Computed values

ScZrSi2Bi2 (space group P4mm) by PET-MAD-S 1.6 (machine-learned potential) (remark: without LO-TO splitting) => highest optical phonon frequency at Γ 296 cm^-1
hexagonal YSi2, [1-100] axis strained uniaxially by +3.6% by DFT-HSE06 => calculated bandgap energy 0.0 eV [measured: unstrained YSi2 (phase not stated): band gap 0 eV (metallic, no gap)]